First-principles data

Boltzmann equation in r²SCAN run on Ba3SrB8S16 in P222 finished: share of the lattice thermal conductivity that is tunnelling between modes at 300 K by the Boltzmann equation in r2SCAN = 3 %, mean lattice thermal conductivity at 300 K by the Boltzmann equation in r2SCAN = 6.59 W/(m K), mean width of the phonons, as a share of their frequency, in r2SCAN at 300 K = 1.5 %
Boltzmann equation in r²SCAN run on arsenopyrite-type RhP₂ in P2₁/c finished: share of the lattice thermal conductivity that is tunnelling between modes at 300 K by the Boltzmann equation in r2SCAN = 0.0 %, mean lattice thermal conductivity at 300 K by the Boltzmann equation in r2SCAN = 43.48 W/(m K)
Boltzmann equation in r²SCAN run on Li₈TiS₆ in P6₃cm finished: share of the lattice thermal conductivity that is tunnelling between modes at 300 K by the Boltzmann equation in r2SCAN = 10 %, mean lattice thermal conductivity in r2SCAN at 300 K = 3.7 W/(m K), ratio of the best direction's lattice thermal conductivity to the worst's at 300 K by the Boltzmann equation in r2SCAN = 1.15, lattice thermal conductivity in its worst direction at 300 K by the Boltzmann equation in r2SCAN = 3.33 W/(m K), mean width of the phonons, as a share of their frequency, at 300 K by the Boltzmann equation in r2SCAN = 2.5 %
r2SCAN run on AlSiP₃ in Pnma finished: share of the lattice thermal conductivity that is tunnelling between modes at 300 K by the Boltzmann equation in r2SCAN = 3 %, ratio of the best direction's lattice thermal conductivity to the worst's at 300 K by the Boltzmann equation in r2SCAN = 1.28, lattice thermal conductivity in its worst direction at 300 K by the Boltzmann equation in r2SCAN = 10.30 W/(m K), mean width of the phonons, as a share of their frequency, at 300 K by the Boltzmann equation in r2SCAN = 0.7 %, lattice thermal conductivity in its best direction at 300 K by the Boltzmann equation in r2SCAN = 13.14 W/(m K), mean lattice thermal conductivity with one isotope of each element at 300 K by the Boltzmann equation in r2SCAN = 11.47 W/(m K)
Boltzmann equation in r²SCAN run on CuCdGaS3 in Cm finished: share of the lattice thermal conductivity that is tunnelling between modes at 300 K by the Boltzmann equation in r2SCAN = 2 %, mean lattice thermal conductivity in r2SCAN at 300 K = 6.3 W/(m K), ratio of the best direction's lattice thermal conductivity to the worst's at 300 K by the Boltzmann equation in r2SCAN = 1.34, lattice thermal conductivity in its worst direction at 300 K by the Boltzmann equation in r2SCAN = 5.41 W/(m K), mean width of the phonons, as a share of their frequency, at 300 K by the Boltzmann equation in r2SCAN = 2.4 %
r2SCAN run on β-LaSc₃(BO₃)₄ finished: share of the lattice thermal conductivity that is tunnelling between modes at 300 K by the Boltzmann equation in r2SCAN = 23 %, ratio of the lattice thermal conductivity in r2SCAN at 300 K in the best direction to that in the worst = 1.1, lattice thermal conductivity in r2SCAN at 300 K in the worst direction = 2.57 W/(m K), mean width of the phonons, as a share of their frequency, in r2SCAN at 300 K = 2.8 %, lattice thermal conductivity in its best direction at 300 K by the Boltzmann equation in r2SCAN = 2.79 W/(m K), free path beyond which half of the heat is carried at 300 K by the Boltzmann equation in r2SCAN = 4.8 nm
Boltzmann equation in r²SCAN run on SrLaBr₅ in P6₃/m finished: share of the lattice thermal conductivity that is tunnelling between modes at 300 K by the Boltzmann equation in r2SCAN = 43 %, mean lattice thermal conductivity in r2SCAN at 300 K = 0.72 W/(m K), ratio of the best direction's lattice thermal conductivity to the worst's at 300 K by the Boltzmann equation in r2SCAN = 1.18, lattice thermal conductivity in its worst direction at 300 K by the Boltzmann equation in r2SCAN = 0.68 W/(m K), mean width of the phonons, as a share of their frequency, at 300 K by the Boltzmann equation in r2SCAN = 4.5 %
Boltzmann equation in r²SCAN run on double perovskite Ba₂ScNbO₆ finished: share of the lattice thermal conductivity that is tunnelling between modes at 300 K by the Boltzmann equation in r2SCAN = 7 %, mean lattice thermal conductivity in r2SCAN at 300 K = 6.96 W/(m K), ratio of the best direction's lattice thermal conductivity to the worst's at 300 K by the Boltzmann equation in r2SCAN = 1.00, lattice thermal conductivity in its worst direction at 300 K by the Boltzmann equation in r2SCAN = 6.96 W/(m K), mean width of the phonons, as a share of their frequency, at 300 K by the Boltzmann equation in r2SCAN = 2.2 %
Boltzmann equation in r²SCAN run on wolframite InTaO₄ in P2/c finished: share of the lattice thermal conductivity that is tunnelling between modes at 300 K by the Boltzmann equation in r2SCAN = 3 %, mean lattice thermal conductivity in r2SCAN at 300 K = 12.7 W/(m K), ratio of the best direction's lattice thermal conductivity to the worst's at 300 K by the Boltzmann equation in r2SCAN = 1.69, lattice thermal conductivity in its worst direction at 300 K by the Boltzmann equation in r2SCAN = 9.51 W/(m K), mean width of the phonons, as a share of their frequency, at 300 K by the Boltzmann equation in r2SCAN = 1.4 %
Boltzmann equation in r²SCAN run on Li₃Y₂Co₉O₁₈ in C2/m finished: share of the lattice thermal conductivity that is tunnelling between modes at 300 K by the Boltzmann equation in r2SCAN = 2 %, mean lattice thermal conductivity at 300 K by the Boltzmann equation in r2SCAN = 23.46 W/(m K), ratio of the lattice thermal conductivity in r2SCAN at 300 K in the best direction to that in the worst = 4.1, lattice thermal conductivity in r2SCAN at 300 K in the worst direction = 8.17 W/(m K), mean width of the phonons, as a share of their frequency, in r2SCAN at 300 K = 0.8 %
r2SCAN run on Ir₂S₃ in Pbcn finished: share of the lattice thermal conductivity that is tunnelling between modes at 300 K by the Boltzmann equation in r2SCAN = 0.0 %, ratio of the best direction's lattice thermal conductivity to the worst's at 300 K by the Boltzmann equation in r2SCAN = 1.40, lattice thermal conductivity in its worst direction at 300 K by the Boltzmann equation in r2SCAN = 22.38 W/(m K), mean width of the phonons, as a share of their frequency, at 300 K by the Boltzmann equation in r2SCAN = 0.3 %, lattice thermal conductivity in its best direction at 300 K by the Boltzmann equation in r2SCAN = 31.22 W/(m K), free path beyond which half of the heat is carried at 300 K by the Boltzmann equation in r2SCAN = 128.6 nm
Boltzmann equation in r²SCAN run on Cs₃Na₂TaO₅ in P1̄ finished: share of the lattice thermal conductivity that is tunnelling between modes at 300 K by the Boltzmann equation in r2SCAN = 38 %, mean lattice thermal conductivity in r2SCAN at 300 K = 0.73 W/(m K), ratio of the best direction's lattice thermal conductivity to the worst's at 300 K by the Boltzmann equation in r2SCAN = 1.41, lattice thermal conductivity in its worst direction at 300 K by the Boltzmann equation in r2SCAN = 0.62 W/(m K), mean width of the phonons, as a share of their frequency, at 300 K by the Boltzmann equation in r2SCAN = 5.9 %
r2SCAN run on Ag₂CuAsS₄ in I4̄ finished: share of the lattice thermal conductivity that is tunnelling between modes at 300 K by the Boltzmann equation in r2SCAN = 36 %, ratio of the best direction's lattice thermal conductivity to the worst's at 300 K by the Boltzmann equation in r2SCAN = 1.26, lattice thermal conductivity in its worst direction at 300 K by the Boltzmann equation in r2SCAN = 0.36 W/(m K), mean width of the phonons, as a share of their frequency, at 300 K by the Boltzmann equation in r2SCAN = 7.2 %, lattice thermal conductivity in its best direction at 300 K by the Boltzmann equation in r2SCAN = 0.46 W/(m K), free path beyond which half of the heat is carried at 300 K by the Boltzmann equation in r2SCAN = 2.1 nm
r2SCAN run on zircon-type ScVO₄ finished: share of the lattice thermal conductivity that is tunnelling between modes at 300 K by the Boltzmann equation in r2SCAN = 19 %, ratio of the best direction's lattice thermal conductivity to the worst's at 300 K by the Boltzmann equation in r2SCAN = 1.06, lattice thermal conductivity in its worst direction at 300 K by the Boltzmann equation in r2SCAN = 3.77 W/(m K), lattice thermal conductivity in its best direction at 300 K by the Boltzmann equation in r2SCAN = 3.99 W/(m K), mean lattice thermal conductivity with one isotope of each element at 300 K by the Boltzmann equation in r2SCAN = 3.92 W/(m K), share of the heat-carrying phonons' scattering that is by four-phonon collisions at 300 K by the Boltzmann equation in r2SCAN = 14 %
Boltzmann equation in r²SCAN run on Li₄P₂O₇ in P1̄ finished: share of the lattice thermal conductivity that is tunnelling between modes at 300 K by the Boltzmann equation in r2SCAN = 9 %, mean lattice thermal conductivity in r2SCAN at 300 K = 5.74 W/(m K), ratio of the best direction's lattice thermal conductivity to the worst's at 300 K by the Boltzmann equation in r2SCAN = 1.26, lattice thermal conductivity in its worst direction at 300 K by the Boltzmann equation in r2SCAN = 4.97 W/(m K), mean width of the phonons, as a share of their frequency, in r2SCAN at 300 K = 2.8 %
r2SCAN run on A-type La₂O₃ finished: share of the lattice thermal conductivity that is tunnelling between modes at 300 K by the Boltzmann equation in r2SCAN = 7 %, ratio of the best direction's lattice thermal conductivity to the worst's at 300 K by the Boltzmann equation in r2SCAN = 1.03, lattice thermal conductivity in its worst direction at 300 K by the Boltzmann equation in r2SCAN = 3.99 W/(m K), mean width of the phonons, as a share of their frequency, at 300 K by the Boltzmann equation in r2SCAN = 3.8 %, lattice thermal conductivity in its best direction at 300 K by the Boltzmann equation in r2SCAN = 4.11 W/(m K), free path beyond which half of the heat is carried at 300 K by the Boltzmann equation in r2SCAN = 11.4 nm
Boltzmann equation in r²SCAN run on GaB₂P₃O₁₂ in C2 finished: share of the lattice thermal conductivity that is tunnelling between modes at 300 K by the Boltzmann equation in r2SCAN = 3 %, mean lattice thermal conductivity at 300 K by the Boltzmann equation in r2SCAN = 11.49 W/(m K), ratio of the lattice thermal conductivity in r2SCAN at 300 K in the best direction to that in the worst = 1.4, lattice thermal conductivity in r2SCAN at 300 K in the worst direction = 9.85 W/(m K), mean width of the phonons, as a share of their frequency, in r2SCAN at 300 K = 1.0 %
r2SCAN run on LuCuS₂ in Pnma finished: share of the lattice thermal conductivity that is tunnelling between modes at 300 K by the Boltzmann equation in r2SCAN = 9 %, ratio of the lattice thermal conductivity in r2SCAN at 300 K in the best direction to that in the worst = 1.4, lattice thermal conductivity in r2SCAN at 300 K in the worst direction = 1.77 W/(m K), mean width of the phonons, as a share of their frequency, in r2SCAN at 300 K = 4.7 %, lattice thermal conductivity in its best direction at 300 K by the Boltzmann equation in r2SCAN = 2.46 W/(m K), free path beyond which half of the heat is carried at 300 K by the Boltzmann equation in r2SCAN = 38.3 nm
Boltzmann equation in r²SCAN run on CaRh₂O₄ in Pnma finished: share of the lattice thermal conductivity that is tunnelling between modes at 300 K by the Boltzmann equation in r2SCAN = 3 %, mean lattice thermal conductivity at 300 K by the Boltzmann equation in r2SCAN = 14.23 W/(m K), ratio of the best direction's lattice thermal conductivity to the worst's at 300 K by the Boltzmann equation in r2SCAN = 3.49, lattice thermal conductivity in its worst direction at 300 K by the Boltzmann equation in r2SCAN = 7.31 W/(m K), mean width of the phonons, as a share of their frequency, at 300 K by the Boltzmann equation in r2SCAN = 1.2 %, lattice thermal conductivity in r2SCAN at 300 K in grains of 20 nm = 5.6 W/(m K)